Computed values

vdW-DF2 gives CdSiN2 (space group I-42d) (-0.75% biaxial strain in the (001) plane) a strain energy per atom of 0.948 meV per atom and a mean in-plane stress (negative in compression) of -1.552 GPa.
PET-OMat-S (machine-learned potential) predicts that MgMnC$_{2}$O$_{6}$ (space group R-3) (-1.5% biaxial strain in the (10-10) plane) has a strain energy per atom of 2.643 meV per atom and a mean in-plane stress (negative in compression) of -2.825 GPa.
SevenNet-0 (machine-learned potential) predicts that zinc-blende Si$_{0.5}$Ge$_{0.5}$ (+1% biaxial strain in the (110) plane) has a strain energy per atom of 1.691 meV per atom and a mean in-plane stress (negative in compression) of 1.228 GPa.
DFT (r2SCAN) gives ordered Ca$_{2}$NCl$_{0.5}$I$_{0.5}$ (space group R-3m) (-1.2% biaxial strain in the (11-20) plane) a strain energy per atom of 2.440 meV per atom and a mean in-plane stress (negative in compression) of -1.601 GPa.
MACE-MPA-0 (machine-learned potential) predicts that CsK$_{2}$TlCl$_{4}$ (space group P2/m) (+2.4% biaxial strain in the (001) plane) has a strain energy per atom of 3.423 meV per atom and a mean in-plane stress (negative in compression) of 0.625 GPa.
DFT-PBEsol predicts that BaS$_{3}$ (barium trisulfide) (space group Aea2) (-1.2% uniaxial strain along [010]) has a strain energy per atom of 0.354 meV per atom and an applied uniaxial stress (σ > 0 for tension) of -0.334 GPa.
MACE-MPA-0 (machine-learned potential) gives Pb$_{4}$CGe$_{3}$ (space group P-4m2) (-1.5% biaxial strain in the (001) plane) a strain energy per atom of 2.052 meV per atom and a mean in-plane stress (negative in compression) of -0.759 GPa.
MACE-MPA-0 (machine-learned potential) predicts that NaTl$_{3}$Br$_{4}$ (space group Cmmm) (+1% uniaxial strain along [010]) has a strain energy per atom of 0.359 meV per atom and an applied uniaxial stress (σ > 0 for tension) of 0.311 GPa.
PET-OMAD-S (machine-learned potential) gives HfCoNiSi$_{3}$ (space group R3m) (-0.5% biaxial strain in the (0001) plane) a strain energy per atom of 0.444 meV per atom and a mean in-plane stress (negative in compression) of -1.041 GPa.
DFT (r2SCAN) predicts that ordered InAs$_{0.25}$Sb$_{0.75}$ (space group Pmm2) (-2% biaxial strain in the (001) plane) has a strain energy per atom of 5.729 meV per atom and a mean in-plane stress (negative in compression) of -1.398 GPa.
MACE-MPA-0 (machine-learned potential) gives CsK$_{4}$CuO$_{2}$Se (space group P4/mmm) (+0.75% uniaxial strain along [001]) a strain energy per atom of 0.259 meV per atom and an applied uniaxial stress (σ > 0 for tension) of 0.361 GPa.
DFT-PBEsol gives CsKLi2ZrSe4 (space group P2) (-3% uniaxial strain along [100], other dimensions held) a strain energy per atom of 3.259 meV per atom and an applied uniaxial stress (σ > 0 for tension) of -1.217 GPa.